* Zn2Gd (space group Imma, #74): r2SCAN meta-GGA L* (CIELAB colour) 79, a* coordinate in CIELAB color space 0.00, color parameter b* 11, chroma (C*_ab) 11